{"compound": "Te4S", "space_group": "C2, No. 5", "method": "AMSET without the carriers' screening of phonons (r2SCAN's bands fitted to HSE06's, with spin-orbit coupling)", "POP share of the total electron scattering rate at 300 K (pure crystal) [%]": 71, "n-type power factor anisotropy at 300 K (AMSET, best-axis peak over worst-axis value at the same doping)": 1.1, "AMSET power factor at 300 K and optimal electron doping along the most favourable axis [μW/(cm K²)]": 15.4, "AMSET n-type conductivity at 300 K for n = 10¹⁹ cm⁻³ [S/cm]": 241, "μ_n from AMSET at 300 K and 10¹⁹ electrons/cm³ [cm²/(V s)]": 150}
{"compound": "Co3InSnS2", "space_group": "R-3m", "method": "AMSET without the carriers' screening of phonons (r2SCAN's bands fitted to HSE06's, with spin-orbit coupling)", "POP share of the total electron scattering rate at 300 K (pure crystal) [%]": 84, "n-type power factor anisotropy at 300 K (AMSET, best-axis peak over worst-axis value at the same doping)": 1.5, "AMSET power factor at 300 K and optimal electron doping along the most favourable axis [μW/(cm K²)]": 64.0, "AMSET n-type conductivity at 300 K for n = 10¹⁹ cm⁻³ [S/cm]": 25, "μ_n from AMSET at 300 K and 10¹⁹ electrons/cm³ [cm²/(V s)]": 15}